Calculated properties

RhPtO4 (Cmmm), neutral Rh-on-Pt antisite, 24-atom cell, from the pure elements by DFT (PBE) (remark: doubtful: it includes the strain energy of another functional's geometry) -> energy of formation -1.27 eV
rhombohedral AlBiO3, neutral Bi vacancy (VBi), 40-atom host supercell, chemical potentials taken from the elemental phases by DFT (PBEsol) -> energy of formation 5.92 eV
α-SiZr, neutral interstitial Si (Si_i), 32-atom host supercell, Zr-rich regime by PET-OMat-S (machine-learned potential) -> energy of formation 5.80 eV
CGe3Si3Sn (#25), neutral Si-on-Sn antisite (SiSn), 32-atom host supercell, chemical potentials taken from the elemental phases by r2SCAN meta-GGA -> energy of formation -0.58 eV
scandium gallium nitride (ScGa2N3) (#156), neutral Ga vacancy (VGa) (site 2 of 4), 48-atom host supercell, chemical potentials taken from the elemental phases by PET-OMat-S (machine-learned potential) -> energy of formation 6.56 eV
YSc2N3 (P2/m), neutral N vacancy (site 3 of 4), 24-atom cell, from the pure elements by r2SCAN meta-GGA -> energy of formation 4.00 eV
spinel Co2O4Si, neutral Si-on-Co antisite (SiCo), 28-atom host supercell, chemical potentials taken from the elemental phases by r2SCAN meta-GGA (remark: doubtful: it includes the strain energy of another functional's geometry) -> energy of formation -2.10 eV
Sn2GeSiO8 (Cmm2), neutral Sn vacancy (site 2 of 2), 24-atom cell, from the pure elements by DFT (PBEsol) (remark: doubtful) -> energy of formation 10.65 eV
HfTi3O8 (Immm), neutral Ti vacancy (site 2 of 2), 36-atom cell, from the pure elements by PET-OMat-S (machine-learned potential) (remark: doubtful: the cell, or its vacuum, may be too small for this result) -> energy of formation 13.36 eV
hafnium molybdenum carbide (Hf2Mo2C3) (#160), neutral B interstitial defect (B_i), 28-atom host supercell, chemical potentials taken from the elemental phases by DFT (PBE) -> energy of formation 0.39 eV
Ti2SiGe (Pmmm), neutral Ge vacancy, 32-atom cell, from the pure elements by DFT (PBE) (remark: doubtful: it includes the strain energy of another functional's geometry) -> energy of formation 1.72 eV
Al2As4BGa (#8), neutral Al vacancy (VAl) (site 2 of 2), 32-atom host supercell, chemical potentials taken from the elemental phases by r2SCAN meta-GGA (remark: doubtful) -> energy of formation 3.14 eV